Calculated properties

molybdenum diphosphide [Cmc2₁, no. 36], (010) facet, 22.3 Å thick by r²SCAN → workfunction 4.87 eV
Heusler Co₂MnSi [Fm3̄m, no. 225], (110) facet, 7.9 Å thick by vdW-DF2 → workfunction 4.68 eV
Ru₂LaP₂ [I4/mmm, no. 139], (101) facet, 11.3 Å thick by PBE+rVV10L → workfunction 4.70 eV
Zr₂HfN₃ [P3̄m1, no. 164], (101̄0) facet, 8.3 Å thick by GGA-PBE → workfunction 3.29 eV
CrVP₂Se₈ [C2, no. 5], 2D form, 1-layer slab by rVV10 → workfunction 5.16 eV
niobium diantimonide [C2/m, no. 12], (010) facet, 5.4 Å thick by GGA-PBEsol → workfunction 4.43 eV
Pd2As [P-62m], (10-10) surface, 5.8 Å film by r²SCAN → workfunction 4.70 eV
GeSb2Se2Te2 [R3m], sheet, 2 layers by PBE+rVV10L (remark: doubtful) → workfunction 5.84 eV
CaF2-type cobalt disilicide, (110) facet, 5.6 Å thick by GGA-PBEsol → workfunction 4.95 eV; vs experimental value: CoSi2 (Fm-3m): work function 4.4 eV (approximate mid-value of reported values)
RuNiSi2 [P4/mmm], (110) surface, 8.2 Å film by GGA-PBEsol → workfunction 4.78 eV
TiTaO4 [I41md], (110) surface, 4.8 Å film by GGA-PBE → workfunction 4.13 eV
PtCu5 [C2/m], (100) surface, 10.5 Å film by r²SCAN → workfunction 4.52 eV